| compound | system | theory | remark | ¹⁷O C_Q [MHz] |
|---|---|---|---|---|
| InGaZnO4 in the amorphous state | O atom (bonded to 1 Ga and 2 Zn; 3.97 Å from the defect) at an O vacancy (charge 0; the missing O was bonded to 1 In, 1 Ga and 1 Zn; nearest metals Zn at 1.6 Å, Ga at 1.9 Å, In at 1.9 Å, Ga at 2.6 Å and Ga at 3.0 Å) | LAK on r²SCAN geometries | such values missed their lab check; a learned potential made the glass | 3.67 |